DFT results

Q: What does HSE06 give for Si on Hf's site next to Ti on Hf's site in HfO2 (Pca21) (charge +1, spin 1/2, about C1 symmetry, nucleus: Hf with 7 O at 2.08 to 2.25 Å, 3.64 Å from the atom with the most spin) (remark: a lower, rearranged state exists; the electron may be partly the host's own; the isotropic part lacks core polarization)?
A: The isotropic hyperfine coupling constant of ¹⁷⁷Hf is -6.87 MHz and the ¹⁷⁷Hf anisotropic hyperfine parameter b (A∥ = a + 2b) is 0.19 MHz.